| Formula | Symmetry | Functional | Result |
|---|---|---|---|
| orthorhombic K5AuO2At2 | No. 55 | r2SCAN+rVV10 | electrons per atom (filled shells, K 3p) 6.0; band centre from the valence band top (filled shells, K 3p) -13.96 eV; electrons per atom (filled shells, Au 5d) 9.4; band centre from the valence band top (filled shells, Au 5d) -3.12 eV; electrons per atom (filled shells, O 2p) 5.2; band centre from the valence band top (filled shells, O 2p) -1.58 eV |
| orthorhombic BaTbMn2O6 | No. 65 | r2SCAN+U | electrons per atom (filled shells, Ba 5p) 5.9; band centre from the Fermi level (filled shells, Ba 5p) -11.27 eV; electrons per atom (filled shells, Tb 5d) 1.1; band centre from the Fermi level (filled shells, Tb 5d) -3.91 eV; electrons per atom (filled shells, Mn 3d) 4.9; band centre from the Fermi level (filled shells, Mn 3d) -4.47 eV |
| EuMgF4 | Cmcm | DFT (r2SCAN) | electrons per atom (filled shells, Eu 5d) 0.6; band centre from the valence band top (filled shells, Eu 5d) -8.19 eV; electrons per atom (filled shells, Eu 4f) 7.0; band centre from the valence band top (filled shells, Eu 4f) -0.14 eV; electrons per atom (filled shells, F 2p) 5.7; band centre from the valence band top (filled shells, F 2p) -7.63 eV |
| rhombohedral K3Ac3PaS8 | No. 166 | r2SCAN+rVV10 | electrons per atom (filled shells, Pa 5f) 1.8; band centre from the valence band top (filled shells, Pa 5f) -1.24 eV; electrons per atom (filled shells, S 3p) 4.7; band centre from the valence band top (filled shells, S 3p) -3.29 eV |
| C10H16FeN6O2 | Cc | r2SCAN+rVV10 | electrons per atom (filled shells, Fe 3d) 6.5; band centre from the valence band top (filled shells, Fe 3d) -1.99 eV; electrons per atom (filled shells, C 2p) 2.9; band centre from the valence band top (filled shells, C 2p) -6.43 eV; electrons per atom (filled shells, O 2p) 4.1; band centre from the valence band top (filled shells, O 2p) -5.77 eV |
| triclinic C22H20CoN6O10 | No. 2 | r2SCAN+rVV10 | electrons per atom (filled shells, Co 3d) 7.2; band centre from the valence band top (filled shells, Co 3d) -1.85 eV; electrons per atom (filled shells, C 2p) 2.5; band centre from the valence band top (filled shells, C 2p) -6.09 eV; electrons per atom (filled shells, O 2p) 4.7; band centre from the valence band top (filled shells, O 2p) -5.08 eV |
| Y4Ir3Ge | Pmm2 | DFT (r2SCAN) | electrons per atom (filled shells, Y 4d) 2.0; band centre from the Fermi level (filled shells, Y 4d) -2.24 eV; electrons per atom (filled shells, Ir 5d) 8.2; band centre from the Fermi level (filled shells, Ir 5d) -2.36 eV; electrons per atom (filled shells, Ge 4s) 1.4; band centre from the Fermi level (filled shells, Ge 4s) -8.95 eV |
| monoclinic Sr6Bi3P | No. 14 | r2SCAN+rVV10 | electrons per atom (filled shells, Bi 6s) 1.8; band centre from the valence band top (filled shells, Bi 6s) -9.55 eV; electrons per atom (filled shells, Bi 6p) 4.9; band centre from the valence band top (filled shells, Bi 6p) -0.93 eV; electrons per atom (filled shells, P 3p) 5.0; band centre from the valence band top (filled shells, P 3p) -1.38 eV |